Calculations on Cr₈Co in I4/mmm, No. 139 ((001) plane strained biaxially by +4.5%, remaining dimensions unchanged) with MEAM (force field) yield an E_strained − E_unstrained of 54.31 meV/atom and a half-trace of the in-plane stress tensor (compression negative) of 14.59 GPa.
With HSE03, we obtain for Zr2Ir2InAl in P-6m2 a calculated Eg of 0.00 eV.
With HSE03+SOC, we obtain for Sc₃HfCd₄ in P4/mmm, No. 123 (at the lattice parameters of Sc₃HfZn₄) a density of states within about 0.2 eV of the Fermi energy of 0.653 states/eV per atom.
Calculations on BiTaO4 in I41/amd with DFT (r2SCAN) yield a median optical transition energy of 7.454 eV.
Calculations on NaCdCO₃F in P6̄m2, No. 187 with SevenNet-0+D3(BJ) (machine-learned potential) yield an enthalpy of formation of -1.74 eV per atom.
With optB88-vdW, we obtain for Si₄CGe₃ in P3m1, No. 156 an enthalpy of formation of 0.30 eV per atom.
Calculations on C₈H₄Cr₂Te₈P₂ in Cmce, No. 64 with rVV10 yield a hole effective mass (harmonic mean over directions) of 1.562 m_0, a Voigt–Reuss–Hill shear modulus of 9.02 GPa, a modulus of elasticity (Hill average) of 23.08 GPa and a Hill-averaged Poisson ratio of 0.280.
With DFT (PBEsol), we obtain for LaTaN2O in P21/c a V/N of 13.0 Å^3/atom.
Calculations on Ti₃Pd₅ in P4/mmm, No. 123 with PET-OMAD-S (machine-learned potential) yield an elastic constant C11 of 177.8 GPa, an elastic constant C12 of 192.6 GPa, an elastic constant C13 of 129.4 GPa, an elastic constant C33 of 257.1 GPa and an elastic constant C44 of 62.54 GPa.
With r2SCAN-L, we obtain for RePd6Au2 in C2/m (+1% biaxial strain in the (010) plane) a density of states within about 0.2 eV of the Fermi energy of 1.167 states/eV per atom.
Calculations on Pb₃BeS₄ in P4/mmm, No. 123 with DFT (PBEsol) yield a V/N of 23.5 Å^3/atom.
Calculations on cubic BaFeO₃ in Pm3̄m, No. 221 (ε_[001] = +1.2%, uniaxial) with hybrid DFT (HSE06) yield a calculated Eg of 0.00 eV.